Simulation summary

Within hybrid DFT (HSE06), orthorhombic NaCuCd4In2S8 in Amm2, no. 38 (remark: doubtful: it includes the strain energy of another functional's geometry) is found to have an excess enthalpy over a mechanical mixture of Fmm2 NaCd2InS4 and Fmm2 CuCd2InS4 of 12.92 meV/atom.